HSE06-D3(BJ)//r2SCAN+rVV10 with a ωB97M-V cluster correction predicts that the etch step (*Ge)GeH2Cl + HCl(g) → *GeH + GeH2Cl2(g) (HCl breaking the last Ge-Ge back bond) on Ge(111) with a single hydrogen atom chemisorbed on each first-layer germanium atom (cell area 1.25 nm²) (remark: r2SCAN+rVV10 missed its lab check on barriers) has an activation barrier (from the adsorbed state) of 1.91 eV, a transition-state energy (relative to the separated reactants) of 1.67 eV and a reverse barrier (from the adsorbed products) of 1.93 eV.
HSE06-D3(BJ)//r2SCAN+rVV10 predicts that the etch step (*O)Si(OH)3 + H2O(g) + H2O(g) → *OH + H2O(g) + Si(OH)4(g) (H2O breaking the last Si-O back bond, with a second H2O as the proton's relay; once the site has reacted with 2 H2O) on amorphous SiO$_2$ terminated with free OH groups at 1.4 per nm² (reaction site: Si, initial bonds to O: 1.62, 1.62, 1.63 and 1.64 Å, bond broken: 1.64 Å, cell area: 1.45 nm²) (remark: r2SCAN+rVV10 missed its lab check on barriers; a higher saddle may lie on the way; one patch of a glass that a learned potential made; one site of one small amorphous model; the surface is metastable, as it has a lower form) has an activation barrier (from the adsorbed state) of 1.16 eV, a transition-state energy (relative to the separated reactants) of 0.01 eV, a reverse barrier (from the adsorbed products) of 0.79 eV and an overall barrier (largest rise from any state to a later one, desorption included) of 2.09 eV.